First-principles data

Compound & System & Method & Remark & E$_{ads}$ of the molecule (negative = bound) [eV] \\
\hline
amorphous SiO$_{2}$ surface bearing 4.1 OH groups per nm² & methoxo(methyl)bis(methylcyclopentadienyl)hafnium adsorbed on a full inhibitor layer of (dimethylamino)trimethylsilane (bound by SiMe3(NMe2) + H* → SiC3H9* + C2H7N; 2.8 per nm²), 1.45 nm² surface unit cell & rev-vdW-DF2//r2SCAN+rVV10 & not checked against measurements; one patch of a glass that a learned potential made; the slab has a lower form & -0.62 \\